D03 Fe3Co (space group Fm-3m), (110) surface, 6.0 Å film / r²SCAN+rVV10 / E_vac − E_F 4.93 eV
HfTe₂ (space group P3̄m1, trigonal), 2D slab, 1 layer / PBE+D3(BJ) / E_vac − E_F 4.72 eV
Mn₃Sn (space group P6₃/mmc, hexagonal), (0001) surface plane, 6.5 Å film / DFT (LDA) / E_vac − E_F 4.23 eV
marcasite-type RuP₂, (100) surface plane, 12.8 Å film / PBE+D2 / E_vac − E_F 4.93 eV